Q: What does r2SCAN give for Al-site Y complexed with N-site O (Y$_{\mathrm{Al}}$–O$_{\mathrm{N}}$) in AlN (net charge +1 e) (remark: such values missed their lab check)?
A: The initial-state N 1s core-level binding-energy shift relative to the perfect crystal, averaged over 2 atoms 3.8 Å from the defect center is 0.46 eV.

Q: What does r2SCAN give for N-site S complexed with B-site Mg (S$_{\mathrm{N}}$–Mg$_{\mathrm{B}}$) in c-BN (net charge 0 e) (remark: such values missed their lab check)?
A: The initial-state N 1s core-level binding-energy shift relative to the perfect crystal, averaged over 3 atoms 2.1 Å from the defect center is -1.70 eV, the initial-state N 1s core-level binding-energy shift relative to the perfect crystal, averaged over 2 atoms 2.9 Å from the defect center is 0.12 eV and the initial-state N 1s core-level binding-energy shift relative to the perfect crystal, averaged over 3 atoms 3.4 Å from the defect center is 0.29 eV.

Task: estimate the r2SCAN result for Ga-site In complexed with Ga-site B (In$_{\mathrm{Ga}}$–B$_{\mathrm{Ga}}$) in GaN (net charge 0 e) (remark: such values missed their lab check).
Answer: ΔE$_{B}$(N 1s) w.r.t. perfect bulk (initial-state approx., 1 atom, 1.1 Å from defect center) 0.09 eV, initial-state N 1s core-level binding-energy shift relative to the perfect crystal, averaged over 2 atoms 2.3 Å from the defect center 0.21 eV, nitrogen 1s initial-state core-level shift (CLS) in binding energy with respect to the pristine crystal, for the one atom with the lower value among 2 inequivalent types 2.7 Å from the center of the defect -0.20 eV, initial-state chemical shift of the nitrogen 1s binding energy, referenced to the perfect lattice, for the atom with the higher value of 2 distinct kinds lying 2.7 Å from the centre of the defect -0.14 eV, ΔE$_{B}$(N 1s) w.r.t. perfect bulk (initial-state approx., 1 atom, 3.1 Å from defect center) 0.18 eV and ΔE$_{B}$(N 1s) w.r.t. perfect bulk (initial-state approx., 1 atom, 3.5 Å from defect center) -0.08 eV